DFT results

At the DFT-r2SCAN level, Gd2GaHf3N3 (20-1) (space group C2/m) shows a surface energy γ of 2.1 J/m².

At the DFT-r2SCAN level, the (10-13) surface of MgWN2 (space group P63/mmc) shows a surface energy γ of 2.9 J/m².

According to DFT-r2SCAN, FePdP (10-10) (space group P-62m) has a surface energy γ of 1.3 J/m².

According to DFT-r2SCAN, Ni3Ga (100) (space group Pm-3m) has a surface energy γ of 2.2 J/m².

At the DFT-r2SCAN level, CdAsP (121) (space group I2_12_12_1) shows a surface energy γ of 0.6 J/m².

At the DFT-r2SCAN level, Mn5As4 (210) (space group P-43m) shows a surface energy γ of 0.8 J/m².

According to DFT-r2SCAN, Nb3Re (110) (space group Fm-3m) has a surface energy γ of 2.6 J/m².

At the DFT-r2SCAN level, Sr3LuGaO6 (12-32) (space group R-3c) shows a surface energy γ of 1.2 J/m².